1. amorphous-phase Ga2O3, Ga atom (bonded to 4 O; to 5 O without the defect; 3.82 Å from the defect) at an O vacancy (charge +2; the missing O was bonded to 3 Ga; nearest metals Ga at 2.4 Å, Ga at 2.4 Å, Ga at 3.0 Å, Ga at 3.2 Å and Ga at 3.5 Å): HSE06 on r2SCAN geometries (remark: such values missed their lab check; a learned potential made the glass; includes a lasting rearrangement of the glass) ⁷¹Ga quadrupolar coupling constant C_Q 18.8 MHz
2. amorphous 1:3:2 indium-gallium-zinc oxide, Ga atom (bonded to 5 O at 1.85 to 2.24 Å), melt-quench model no. 2, without defects: LAK on r2SCAN geometries (remark: such values missed their lab check; a learned potential made the glass) ⁷¹Ga quadrupolar coupling constant C_Q -16.6 MHz
3. amorphous oxide of Ga and Zn in the atomic ratio 1:1, Ga atom (bonded to 4 O; 2.93 Å from the defect) at interstitial H (charge -1; as H on metal; nearest metals Zn at 1.6 Å, Ga at 2.2 Å, Ga at 2.4 Å, Ga at 2.9 Å and Ga at 3.0 Å): HSE06 on r2SCAN geometries (remark: such values missed their lab check; a learned potential made the glass; usually not the lowest form at this charge) ⁷¹Ga quadrupolar coupling constant C_Q 14.6 MHz
4. amorphous oxide of In and Ga in the atomic ratio 1:5, Ga atom (bonded to 4 O; 3.86 Å from the defect) at an O vacancy holding one H (charge -1; as H on metal; the missing O was bonded to 3 Ga; nearest metals Ga at 1.6 Å, In at 1.8 Å, Ga at 2.1 Å, Ga at 3.1 Å and Ga at 3.4 Å): DFT-r2SCAN (remark: such values missed their lab check; a learned potential made the glass; metals trap two of the electrons, and in HSE06 such forms are almost never as stable as charge +1) ⁷¹Ga quadrupolar coupling constant C_Q 6.9 MHz, electric-field-gradient (EFG) asymmetry η 0.44
5. amorphous 2:1:2 indium-gallium-zinc oxide, Ga atom (with a share of the trapped electrons; neighbours O at 1.90, 1.94 and 1.97 Å; nearest metal In at 2.75 Å; 1.58 Å from the defect) at an O vacancy (charge 0; the missing O was bonded to 3 In and 1 Ga; nearest metals Ga at 1.6 Å, In at 1.9 Å, In at 2.4 Å, In at 2.4 Å and Ga at 3.5 Å): LAK on r2SCAN geometries (remark: such values missed their lab check; a learned potential made the glass) ⁷¹Ga quadrupolar coupling constant C_Q -21.1 MHz, electric-field-gradient (EFG) asymmetry η 0.23
6. amorphous In-Ga-Zn oxide (In:Ga:Zn = 1:1:4), Ga atom (bonded to 4 O; 3.31 Å from the defect) at an O vacancy (charge 0; the missing O was bonded to 1 In, 1 Ga and 1 Zn; nearest metals Ga at 1.4 Å, Zn at 1.5 Å, In at 2.8 Å, Ga at 3.3 Å and Zn at 3.5 Å): LAK on r2SCAN geometries (remark: such values missed their lab check; a learned potential made the glass) ⁷¹Ga quadrupolar coupling constant C_Q -20.6 MHz
7. amorphous InGaZnO4 of low density (5.24 g/cm³), Ga atom (neighbours O at 1.81, 1.84 and 1.87 Å; H at 1.62 Å; nearest metal Zn at 3.13 Å; 1.6 Å from the defect) at an O vacancy holding one H (charge +1; as H on metal; the missing O was bonded to 1 In, 1 Ga and 1 Zn; nearest metals Ga at 1.6 Å, Zn at 2.1 Å, In at 2.5 Å, Zn at 3.0 Å and In at 3.6 Å): LAK on r2SCAN geometries (remark: such values missed their lab check; a learned potential made the glass; the sign means little, as η is near 1) ⁷¹Ga quadrupolar coupling constant C_Q 12.5 MHz, electric-field-gradient (EFG) asymmetry η 0.99
8. amorphous 3:1:2 indium-gallium-zinc oxide, Ga atom (bonded to 4 O at 1.83 to 1.88 Å), melt-quench model no. 4, without defects: DFT-r2SCAN (remark: such values missed their lab check; a learned potential made the glass) ⁷¹Ga quadrupolar coupling constant C_Q 15.3 MHz, electric-field-gradient (EFG) asymmetry η 0.36
9. amorphous In-Ga oxide (In:Ga = 1:1), Ga atom (bonded to 4 O; 3.25 Å from the defect) at an O vacancy (charge +2; the missing O was bonded to 3 In; nearest metals In at 1.9 Å, In at 2.3 Å, In at 2.4 Å, In at 3.1 Å and Ga at 3.2 Å): HSE06 on r2SCAN geometries (remark: such values missed their lab check; a learned potential made the glass) ⁷¹Ga quadrupolar coupling constant C_Q -15.5 MHz
10. amorphous 1:1:2 indium-gallium-zinc oxide, Ga atom (with a share of the trapped electrons; neighbours O at 1.85, 1.85 and 1.87 Å; nearest metal In at 2.56 Å; 2.82 Å from the defect) at interstitial H (charge -1; as a hydroxyl; nearest metals Ga at 2.5 Å, In at 2.7 Å, Ga at 2.8 Å, In at 3.0 Å and Zn at 3.1 Å): LAK on r2SCAN geometries (remark: such values missed their lab check; a learned potential made the glass; the structure isn't a minimum in HSE06; metals trap two of the electrons, and in HSE06 such forms are almost never as stable as charge +1; includes a lasting rearrangement of the glass) ⁷¹Ga quadrupolar coupling constant C_Q -7.4 MHz, electric-field-gradient (EFG) asymmetry η 0.12
11. amorphous In-Ga-Zn oxide (In:Ga:Zn = 2:3:1), Ga atom (bonded to 5 O; 2.59 Å from the defect) at interstitial H (charge +1; as a hydroxyl; nearest metals Ga at 2.6 Å, Zn at 2.6 Å, Ga at 2.6 Å, Ga at 2.9 Å and Ga at 3.3 Å): HSE06 on r2SCAN geometries (remark: such values missed their lab check; a learned potential made the glass) ⁷¹Ga quadrupolar coupling constant C_Q -14.5 MHz
12. amorphous 2:1:3 indium-gallium-zinc oxide, Ga atom (bonded to 5 O at 1.82 to 2.10 Å), melt-quench model no. 1, without defects: LAK on r2SCAN geometries (remark: such values missed their lab check; a learned potential made the glass) ⁷¹Ga quadrupolar coupling constant C_Q 18.8 MHz
13. amorphous oxide of In and Ga in the atomic ratio 1:2, Ga atom (with a share of the trapped electrons; neighbours O at 1.90, 1.92 and 1.94 Å; nearest metal Ga at 2.42 Å; 1.83 Å from the defect) at an O vacancy (charge 0; the missing O was bonded to 4 Ga; nearest metals Ga at 1.8 Å, Ga at 2.1 Å, Ga at 2.3 Å, Ga at 2.3 Å and Ga at 3.2 Å): DFT-r2SCAN (remark: such values missed their lab check; a learned potential made the glass) ⁷¹Ga quadrupolar coupling constant C_Q -26.8 MHz, electric-field-gradient (EFG) asymmetry η 0.25
14. amorphous In-Ga-Zn oxide (In:Ga:Zn = 2:2:1), Ga atom (bonded to 5 O; 2.70 Å from the defect) at interstitial H (charge -1; as a hydroxyl; nearest metals Ga at 2.3 Å, In at 2.6 Å, In at 2.7 Å, Ga at 2.7 Å and In at 2.9 Å): LAK on r2SCAN geometries (remark: such values missed their lab check; a learned potential made the glass; the structure isn't a minimum in HSE06; metals trap two of the electrons, and in HSE06 such forms are almost never as stable as charge +1) ⁷¹Ga quadrupolar coupling constant C_Q 13.2 MHz
15. amorphous In-Ga-Zn oxide (In:Ga:Zn = 1:4:1), Ga atom (bonded to 4 O; 3.43 Å from the defect) at interstitial H (charge +1; as a hydroxyl; nearest metals Ga at 2.5 Å, Ga at 2.5 Å, Ga at 2.7 Å, Ga at 2.7 Å and Ga at 2.8 Å): HSE06 on r2SCAN geometries (remark: such values missed their lab check; a learned potential made the glass) ⁷¹Ga quadrupolar coupling constant C_Q 17.3 MHz
16. amorphous 3:2:1 indium-gallium-zinc oxide, Ga atom (bonded to 4 O at 1.79 to 1.90 Å) (the lower in coupling of 2 such), melt-quench model no. 1, without defects: DFT-r2SCAN (remark: such values missed their lab check; a learned potential made the glass) ⁷¹Ga quadrupolar coupling constant C_Q -19.2 MHz, electric-field-gradient (EFG) asymmetry η 0.79